Ca$_3$Au$_2$Ga$_7$ [R$\bar{3}$m] by r2SCAN meta-GGA → states at the Fermi level per eV per atom of its element (Ca 3d) 0.36, states at the Fermi level per eV per atom of its element (Au 5d) 0.077, states at the Fermi level per eV per atom of its element (Ga 4s) 0.062, states at the Fermi level per eV per atom of its element (Ga 4p) 0.31
Ba$_2$Pt$_5$Ga$_4$ [Fmmm] by r2SCAN meta-GGA → states at the Fermi level per eV per atom of its element (Ba 5d) 0.28, states at the Fermi level per eV per atom of its element (Pt 5d) 0.20, states at the Fermi level per eV per atom of its element (Ga 4s) 0.061, states at the Fermi level per eV per atom of its element (Ga 4p) 0.31
Ca$_2$GaGe$_3$ [Fmmm] by r2SCAN meta-GGA → states at the Fermi level per eV per atom of its element (Ca 3d) 0.28, states at the Fermi level per eV per atom of its element (Ga 4s) 0.079, states at the Fermi level per eV per atom of its element (Ga 4p) 0.30, states at the Fermi level per eV per atom of its element (Ge 4s) 0.088, states at the Fermi level per eV per atom of its element (Ge 4p) 0.26
Ba2Sr3InAl5 [P-6m2] by r2SCAN meta-GGA → states at the Fermi level per eV per atom of its element (Ba 5d) 0.57, states at the Fermi level per eV per atom of its element (Sr 4d) 0.53, states at the Fermi level per eV per atom of its element (In 5s) 0.011, states at the Fermi level per eV per atom of its element (In 5p) 2.12, states at the Fermi level per eV per atom of its element (Al 3p) 0.38